First-principles data

## monoclinic BaF5La in C2/c, monoclinic
DFT-r2SCAN results
net magnetic moment: 0.00 μB per atom